Calculations on diffusion of Ge-site Ta via Ge vacancies in rutile germania (path: the lowest for long-range travel along one line, charge -3) with HSE06 (remark: not checked against measurements) yield a lowest principal value of the saddle's elastic dipole less the ground state's orientation average (positive if it expands the crystal) of 3.1 eV, a middle principal value of the saddle's elastic dipole less the ground state's orientation average (positive if it expands the crystal) of 16.0 eV and a highest principal value of the saddle's elastic dipole less the ground state's orientation average (positive if it expands the crystal) of 17.4 eV. Calculations on Sn hopping between interstitial positions in magnesium oxide (space group #225) (path: the lowest for long-range travel, charge +4) with HSE06 (remark: not checked against measurements) yield a lowest principal value of the saddle's elastic dipole less the ground state's orientation average (positive if it expands the crystal) of -13.3 eV, a middle principal value of the saddle's elastic dipole less the ground state's orientation average (positive if it expands the crystal) of 17.0 eV and a highest principal value of the saddle's elastic dipole less the ground state's orientation average (positive if it expands the crystal) of 25.8 eV. With HSE06, we obtain for Sb migration by the interstitial mechanism in θ-Al2O3 (space group C2/m) (path: the lowest for long-range travel along one line, charge -1) (remark: not checked against measurements) a lowest principal value of the saddle's elastic dipole less the ground state's orientation average (positive if it expands the crystal) of -3.9 eV, a middle principal value of the saddle's elastic dipole less the ground state's orientation average (positive if it expands the crystal) of 4.2 eV and a highest principal value of the saddle's elastic dipole less the ground state's orientation average (positive if it expands the crystal) of 13.9 eV. With HSE06, we obtain for La hopping between interstitial positions in zinc-blende ZnS (path: the lowest for long-range travel, charge +3) (remark: not checked against measurements) a lowest principal value of the saddle's elastic dipole less the ground state's orientation average (positive if it expands the crystal) of -2.8 eV, a middle principal value of the saddle's elastic dipole less the ground state's orientation average (positive if it expands the crystal) of -0.3 eV and a highest principal value of the saddle's elastic dipole less the ground state's orientation average (positive if it expands the crystal) of 7.4 eV.